* O8 Rb3 V2 Yb1 [P-3m1, #164]: r²SCAN shortest V–O bond length 1.65 Å, shortest Yb–O bond length 2.22 Å, shortest Rb–O bond length 2.73 Å
* Mg11 Y3 [Immm, #71]: r²SCAN NN Mg–Mg separation 2.87 Å, shortest Y–Mg bond length 3.28 Å
* Fe2 K1 P2 Rb1 [P4mm, #99]: HSE06 theoretical electronic band gap 0.0 eV
* F4 Mn1 Sb1 [I41/amd, #141]: r²SCAN+U energy offset ΔE to the next same-spin valence band 1.77 eV
* Co6 Ge6 Mg1 [P6/mmm, #191]: r²SCAN ε2^inter(0.5 eV) 28, ε2^inter(0.75 eV) 18, ε2^inter(1 eV) 18, ε2^inter(1.25 eV) 23, ε2^inter(1.5 eV) 20, ε2^inter(2 eV) 14
* Cl6 Cs2 Li1 Ni1 [P-3m1, #164]: r²SCAN+U+rVV10 transport spin polarization Pt 100 %
* N2 Ra1 V1 [Cmce, #64]: r²SCAN magnetization M 0.0 μ_B/atom
* Ce3 In11 Pt1 [P4/mmm, #123]: r²SCAN ρ 8.29 g/cm3
* C3 Eu4 I3 Li1 N6 [P63/mmc, #194]: r²SCAN formation energy -1.2 eV atom⁻¹
* Co1 Ni1 Sn1 Ti1 [F-43m, #216]: r²SCAN 3d orbital population per Ti atom (occupied states) 3.0, centre of gravity of the occupied Ti 3d states with respect to the Fermi energy -2.54 eV, 3d orbital population per Co atom (occupied states) 7.9, centre of gravity of the occupied Co 3d states with respect to the Fermi energy -2.69 eV, 3d orbital population per Ni atom (occupied states) 8.9, centre of gravity of the occupied Ni 3d states with respect to the Fermi energy -2.47 eV
* B2 Eu1 Rh3 [P6/mmm, #191]: r²SCAN ε2^inter(0.5 eV) 67, ε2^inter(0.75 eV) 33, ε2^inter(1 eV) 23, ε2^inter(1.25 eV) 21, ε2^inter(1.5 eV) 19, ε2^inter(2 eV) 19
* Y2HfAs3 [P-3m1]: r²SCAN cell volume per atom 23 Å^3/atom
* Cl1 H5 Na6 [C2/m, #12]: r²SCAN DOS effective mass md* of the conduction band 1.1 m_e, conduction-band effective DOS at 300 K 2.7e+19 cm^-3, E_CB2 − E_CB1 0.54 eV, effective mass (holes) 2.4 m_e, density-of-states mass md* for holes 5.3 m_e, Nv at 300 K 3e+20 cm^-3
* Fr4 O5 Te1 [I4, #79]: r²SCAN+rVV10 DOS effective mass md* of the conduction band 0.35 m_e, conduction-band effective DOS at 300 K 5.2e+18 cm^-3, E_CB2 − E_CB1 2.72 eV, effective mass (holes) 36 m_e, density-of-states mass md* for holes 18 m_e, Nv at 300 K 1.9e+21 cm^-3
* Cu4 Ni2 P6 Sr3 [Immm, #71]: r²SCAN cell volume per atom 17 Å^3/atom
* Sc1 Sn1 Y1 [P4/nmm, #129]: r²SCAN mean interband ε″ (800–2500 nm) 17
* Hf2 Ir1 N2 [I4/mmm, #139]: r²SCAN formation energy -1.6 eV atom⁻¹
* As1 Ru1 V1 [P-62m, #189]: r²SCAN shortest Ru–As bond length 2.42 Å, shortest V–As bond length 2.61 Å
* Ba1 Cs2 Np2 S7 [I4/mmm, #139]: r²SCAN+rVV10 formation energy -1.7 eV atom⁻¹
* Ir4 Mn3 V1 [Pmmm, #47]: r²SCAN vanadium 3d density of states at the Fermi energy per eV per vanadium atom 0.89, manganese 3d density of states at the Fermi energy per eV per manganese atom 0.32, iridium 5d density of states at the Fermi energy per eV per iridium atom 0.49
* Ni2PtF8 [C2/m]: r²SCAN+U elastic modulus c44 28.4 GPa, elastic modulus c55 22.9 GPa, elastic modulus c66 23.5 GPa, elastic modulus c15 18.4 GPa, elastic modulus c25 -9.9 GPa, elastic modulus c35 -3.6 GPa
* C3 La3 W1 [Cmcm, #63]: r²SCAN Bader partial charge averaged over La sites 1.55 e, Bader partial charge averaged over W sites 0.77 e, Bader partial charge averaged over C sites -1.81 e
* C14H8O3 [P21212, #18]: r²SCAN+rVV10 DOS effective mass md* of the conduction band 6.1 m_e, conduction-band effective DOS at 300 K 3.7e+20 cm^-3, E_CB2 − E_CB1 0.00 eV, effective mass (holes) 10 m_e, density-of-states mass md* for holes 10 m_e, Nv at 300 K 8.1e+20 cm^-3
* C18H24FeN14O6 [R-3, #148]: r²SCAN+rVV10 Vzz at the Fe nucleus -0.81 ×10²¹ V/m², Fe-site field-gradient asymmetry parameter 0.00, Vzz at the O nucleus 21.4 ×10²¹ V/m², O-site field-gradient asymmetry parameter 0.82, absolute value of eQV_zz/h at the oxygen nucleus 13.2 MHz, highest NQR transition frequency for O 3.61 MHz
* As2 Pd9 Sr1 [I41/amd, #141]: r²SCAN optical absorption per unit volume of a small spherical particle in water between 400 and 700 nm 18 μm²/μm³, optical absorption per unit volume of a small spherical particle in water between 700 and 1350 nm 4.5 μm²/μm³
* Gd1 S3 Sc1 [Pnma, #62]: r²SCAN 5d orbital population per Gd atom (occupied states) 1.7, 4f orbital population per Gd atom (occupied states) 7.1, normalized first moment of the occupied Gd 4f projected density of states about the VBM -4.61 eV, 3d orbital population per Sc atom (occupied states) 1.6, 3p orbital population per S atom (occupied states) 4.8, normalized first moment of the occupied S 3p projected density of states about the VBM -2.20 eV
* MgCd2(PO4)2 [P-1]: r²SCAN + SOC energy separation of the spin-split valence bands 0.00 meV, linear spin-splitting coefficient for holes 0.00 eV Å, conduction-band spin splitting Δc 0.00 meV, conduction-band spin-splitting coefficient α 0.00 eV Å
* Cu1 O3 S1 [C2/m, #12]: r²SCAN+rVV10 magnetization M 0.0 μ_B/atom
* C12H10Hg [P21/c, #14]: r²SCAN+rVV10 Bader partial charge averaged over Hg sites 0.55 e, Bader partial charge averaged over C sites -0.08 e, Bader partial charge averaged over H sites 0.04 e
* Bi1 In1 S1 [C2/m, #12]: r²SCAN+rVV10 elastic modulus c11 28.0 GPa, elastic modulus c12 12.9 GPa, elastic modulus c13 14.8 GPa, elastic modulus c22 69.2 GPa, elastic modulus c23 13.2 GPa, elastic modulus c33 19.6 GPa
* Ga4 La2 Rh3 Zn1 [P-4m2, #115]: r²SCAN cell volume per atom 19 Å^3/atom
* Ca4 Rh7 Sn6 [Im-3m, #229]: r²SCAN unscreened free-carrier plasma energy ħω_p 2.87 eV, lowest plasmon excitation energy 14.15 eV, −ε1/ε2 at 633 nm 0.03, αs (opaque sample) 42 %, VLT (10 nm film) 24 %, mean interband ε″ (800–2500 nm) 42